When a surface In atom (bonded to 5 O; 1.7 Å below the surface's top heavy atom; one of 3 alike) of hydroxylated bixbyite In₂O₃(111) surface with 3.4 bridging OH groups per nm² is calculated with HSE06 ΔSCF on r2SCAN+rVV10 geometries (remark: its calibration, in a metal, may not carry over), the core-level In 3d5/2 binding energy (from the vacuum level, calibrated to one measured line) is 448.82 eV.